DFT results

Task: estimate the r2SCAN+rVV10 result for Cr2RhTe6 [P-31m].
Answer: average volume of chromium atoms by Bader partitioning 12.0 Å3, average volume of rhodium atoms by Bader partitioning 17.5 Å3 and average volume of tellurium atoms by Bader partitioning 31.3 Å3

Q: What does r2SCAN give for AgCuS [Pnma]?
A: The average volume of silver atoms by Bader partitioning is 19.4 Å3, the average volume of copper atoms by Bader partitioning is 13.4 Å3 and the average volume of sulfur atoms by Bader partitioning is 20.6 Å3.